formula; space group; functional; remark; result
Na₂CdSe₂; Cc; HSE06; -; "calculated smallest valence-to-conduction band separation at the same k-point 2.11 eV; density 3.98 g/cm^3; ΔE vs. competing phases 5 meV atom⁻¹"
BaLa₂ThSe₆; Pmc2₁; r2SCAN+rVV10; the crystal is unstable; energy to release solid Se 2.40 eV per Se atom